First-principles data

| crystal | symmetry | functional | remark | E_mix (ref. MgZr2In and MgHf2In, both P4/mmm) [meV atom⁻¹] |
|---|---|---|---|---|
| monoclinic InZrHfMg | P2/m, #10 | vdW-DF3-opt1 | doubtful: it includes the strain energy of another functional's geometry | -3.360 |